Rh growth on Rh(111) by thermal ALD with sequential exposures to Rh(hexafluoroacetylacetonate)(CO)2 and SiH4, doses: 10 Pa for 2 s then 100 Pa for 10 s, with 5 s purges, hfac: hexafluoroacetylacetonate; a mean-field microkinetic model on optB88-vdW//rev-vdW-DF2 (worse than guessing on published processes) (remark: this model missed its lab check; the model has no sink for the precursor's carbon, so any that stays limits growth; no growth of Rh, with solid Si favoured; that may be false, as this functional puts deposition too far uphill; not yet steady); net Rh atom uptake per ALD cycle at 100 °C: 0.0062 atoms/nm²; net Rh atom uptake per ALD cycle at 200 °C: 0.00 atoms/nm²